[HSEsol] Ti4Ni4In2BiSb (I-4, tetragonal), -1% (001) biaxial strain (remark: without LO-TO splitting): top zone-centre optical mode = 285 cm⁻¹
[GGA-PBEsol] CdHg3STe3 (Amm2, orthorhombic): heat of formation = -0.21 eV atom⁻¹
[HSE] MgCu2SiS2TeSe (P1) (remark: doubtful: it includes the strain energy of another functional's geometry): formation energy referenced to the C2 phases of MgCu2SiS2Se2 and MgCu2SiS2Te2 = 6.635 meV/atom
[optB86b-vdW] intermetallic MnCo3Ga4 (P4/mmm, tetragonal): computed electronic band gap = 0.00 eV
[r²SCAN] CdSnSeTe (P3m1) (remark: doubtful: it includes the strain energy of another functional's geometry): heat of formation = -0.34 eV atom⁻¹
[r²SCAN] yttrium monochloride (R-3m, rhombohedral) (remark: without LO-TO splitting): top zone-centre optical mode = 257 cm⁻¹
[HSE] NaScSe2 (sodium scandium selenide) (R-3m, rhombohedral): computed electronic band gap = 2.24 eV
[r²SCAN] CaPN (P21/m, monoclinic): heat of formation = -1.03 eV atom⁻¹